DFT results

formula, system, method, remark, result
P42/nmc tetragonal modification of Hf0.5Zr0.5O2, "epitaxially strained to the (101) plane of the polar phase at -3% biaxial strain, in its own lowest-energy orientation, single Hf16Zr16O64 SQS", DFT-r2SCAN, "the same calculation in r2SCAN+rVV10 missed its lab check; functionals disagree widely; the atoms moved further after the cell was relaxed, which leaves some stress", "mean static permittivity (at fixed strain) 65.9; static permittivity normal to the film (at fixed strain, with its fourfold axis at about 45° to the film's normal) 100.3; lowest principal static permittivity (at fixed strain) 16.9; middle principal static permittivity (at fixed strain) 37.1; highest principal static permittivity (at fixed strain) 143.6"
"Mg-doped m-HfO2 (P21/c), 3.12 cat% Mg, with 1.56% compensating O vacancies", "epitaxially strained to the (111) plane of the polar phase at -1% biaxial strain, in its own lowest-energy orientation, single Hf31MgO63 SQS", r2SCAN+rVV10, not checked against measurements; the monoclinic phase is strongly distorted, "mean static permittivity (at fixed strain) 21.7; static permittivity normal to the film (at fixed strain, with its long axis at about 55° to the film's normal, its twofold axis at about 55° to the film's normal and the normal within its acute angle) 19.5; mean optical permittivity 4.50; lowest principal static permittivity (at fixed strain) 14.8; middle principal static permittivity (at fixed strain) 20.5; highest principal static permittivity (at fixed strain) 29.7"
"Al-doped m-ZrO2 (P21/c), 6.25 cat% Al, with 1.56% compensating O vacancies", "epitaxially strained to the (001) plane of the polar phase at -1% biaxial strain, in its own lowest-energy orientation, single Zr30Al2O63 SQS", DFT (LDA), not checked against measurements, "mean static permittivity (at fixed strain) 18.8; static permittivity normal to the film (at fixed strain, with its long axis along the film's normal and its twofold axis in the film's plane) 16.2; mean optical permittivity 5.20; lowest principal static permittivity (at fixed strain) 15.8; middle principal static permittivity (at fixed strain) 19.9; highest principal static permittivity (at fixed strain) 20.8"
monoclinic (P21/c) Hf0.5Zr0.5O2 with In on 12.5% of the cation sites and compensating vacancies on 3.12% of the O sites, "stress-free, one quasi-random Hf14Zr14In4O62 cell", DFT-HSE06, -, mean static permittivity (at fixed strain) 17.5; lowest principal static permittivity (at fixed strain) 15.1; middle principal static permittivity (at fixed strain) 17.8; highest principal static permittivity (at fixed strain) 19.4
"Ga+V co-substituted ZrO2 with the tetragonal P42/nmc structure (cation-site fractions: 6.25% Ga, 6.25% V)", "no applied stress, one SQS realization with cell contents Zr28Ga2V2O64", DFT-PBEsol, "the same calculation in r2SCAN+rVV10 missed its lab check; the tetragonal cell is distorted, and is tetragonal only on average", mean static permittivity (at fixed strain) 35.9; lowest principal static permittivity (at fixed strain) 21.1; middle principal static permittivity (at fixed strain) 39.5; highest principal static permittivity (at fixed strain) 47.0
charge-compensated Sr-doped tetragonal ZrO2 (P42/nmc) with Sr on 6.25% of cation sites and vacancies on 3.12% of O sites, "no applied stress, one SQS realization with cell contents Zr30Sr2O62", DFT-PBEsol, the same calculation in r2SCAN+rVV10 missed its lab check; functionals disagree widely, mean static permittivity (at fixed strain) 52.1; lowest principal static permittivity (at fixed strain) 25.6; middle principal static permittivity (at fixed strain) 51.4; highest principal static permittivity (at fixed strain) 79.3
charge-compensated Dy-doped tetragonal HfO2 (P42/nmc) with Dy on 18.8% of cation sites and vacancies on 4.69% of O sites, "no applied stress, one SQS realization with cell contents Hf26Dy6O61", DFT-r2SCAN, "the same calculation in r2SCAN+rVV10 missed its lab check; the tetragonal cell is distorted, and is tetragonal only on average; nearer to cubic than to tetragonal", mean static permittivity (at fixed strain) 29.4; lowest principal static permittivity (at fixed strain) 26.5; middle principal static permittivity (at fixed strain) 27.1; highest principal static permittivity (at fixed strain) 34.7
"Sc+Nb co-substituted HfO2 with the tetragonal P42/nmc structure (cation-site fractions: 3.12% Sc, 3.12% Nb)", "no applied stress, one SQS realization with cell contents Hf30ScNbO64", DFT-PBEsol, the same calculation in r2SCAN+rVV10 missed its lab check; functionals disagree widely, mean static permittivity (at fixed strain) 86.4; lowest principal static permittivity (at fixed strain) 18.5; middle principal static permittivity (at fixed strain) 119.1; highest principal static permittivity (at fixed strain) 121.6
perovskite phase of BaSnO3, "SG I4/mcm, relaxed to stress = 0, apc ≤ bpc ≤ cpc, 1 domain, 0 K, const. strain", DFT (LDA), its symmetry isn't settled, mean static permittivity 20.3; static permittivity along a 20.4; static permittivity along b 20.4; static permittivity along c 20.3
"HfO2, tetragonal, S.G. P42/nmc, 6.25% of cation sites occupied by Te", "no applied stress, one SQS realization with cell contents Hf30Te2O64", DFT-HSE06, "the same calculation in r2SCAN+rVV10 missed its lab check; the tetragonal cell is distorted, and is tetragonal only on average", mean static permittivity (at fixed strain) 36.0; lowest principal static permittivity (at fixed strain) 21.5; middle principal static permittivity (at fixed strain) 38.4; highest principal static permittivity (at fixed strain) 48.2
rutile (100) TiO2/HfO2 SL, "3 and 1 cation planes in turn, stress-free, space group P2, the ideal rutile cell's axes, single domain at 0 K and fixed strain", DFT (LDA), "the same calculation in r2SCAN+rVV10 missed its lab check; the cell is polar, so this may be a frozen ferroelectric's response; undoped rutile TiO2 comes out much too soft", mean static permittivity 115; static permittivity normal to the layers 71.1; static permittivity along a 71.1; static permittivity along b 82.9; static permittivity along c 192
monoclinic (P21/c) Hf0.5Zr0.5O2 with In on 6.25% of the cation sites and Ta on 6.25% of the cation sites, "stress-free, one quasi-random Hf14Zr14In2Ta2O64 cell", DFT (LDA), -, mean static permittivity (at fixed strain) 18.9; lowest principal static permittivity (at fixed strain) 15.4; middle principal static permittivity (at fixed strain) 19.8; highest principal static permittivity (at fixed strain) 21.5
Ruddlesden-Popper Sr3Ti2O7 with 1 Ca for Sr in 2 formula units, "stress-free, space group P1, the ideal Ruddlesden-Popper cell's axes a ≤ b, single domain at 0 K and fixed strain", DFT (LDA), "the same calculation in r2SCAN+rVV10 missed its lab check; the cell is polar, so this may be a frozen ferroelectric's response", mean static permittivity 75.4; static permittivity along a 112; static permittivity along b 85.8; static permittivity along c 28.5
"polar orthorhombic (Pca21) HfO2 with Al on 12.5% of the cation sites and compensating vacancies on 3.12% of the O sites, with the dopants filling adjacent cation planes in turn, normal to the polar phase's c axis", "stress-free, Hf28Al4O62 cell", DFT-HSE06, -, mean static permittivity (at fixed strain) 21.8; static permittivity along the long axis a (at fixed strain) 18.2; static permittivity along b (at fixed strain) 23.5; static permittivity along the polar axis c (at fixed strain) 23.7
"monoclinic ZrO2 (space group P21/c) with 6.25% Si on the cation sublattice, the dopants stacked plane by plane in adjacent cation planes perpendicular to the c axis of the polar phase", fully relaxed Zr30Si2O64 supercell, r2SCAN+rVV10, the monoclinic phase is strongly distorted, mean static permittivity (at fixed strain) 18.9; lowest principal static permittivity (at fixed strain) 16.1; middle principal static permittivity (at fixed strain) 19.0; highest principal static permittivity (at fixed strain) 21.7
"Dy-doped m-HfO2 (P21/c), 6.25 cat% Dy, with 1.56% compensating O vacancies", "no applied stress, one SQS realization with cell contents Hf30Dy2O63", DFT-PBEsol, -, mean static permittivity (at fixed strain) 18.0; lowest principal static permittivity (at fixed strain) 15.1; middle principal static permittivity (at fixed strain) 18.5; highest principal static permittivity (at fixed strain) 20.3